Simulation summary

DFT (r2SCAN) predicts that a free-standing (0001) nanofilm (thickness 2.32 nm) of VSi2 in P6222 (11 atomic layers) (remark: not checked against measurements; magnetic here, unlike the bulk, perhaps spuriously) has an energy ΔE above the bulk crystalline phase (T = 0 K) of 0.140 eV atom⁻¹ and an energy relative to bulk, normalised to the nominal surface area (T = 0 K) of 2.08 J m⁻². PBEsol on HSE06 geometries gives Si on B's site next to a vacancy of B in BN in F-43m (charge +1, spin 3/2, about Cs symmetry, nucleus: B with 4 N at 1.53 to 1.58 Å, 1.53 Å from the atom with the most spin) a ¹¹B isotropic HFCC of -4.70 MHz, a ¹¹B anisotropic hyperfine constant b (A∥ = a + 2b) of 1.00 MHz, a ¹¹B nuclear quadrupole coupling eQV_zz/h of 0.30 MHz and a net spin within the atom's Voronoi cell of 0.003 electrons.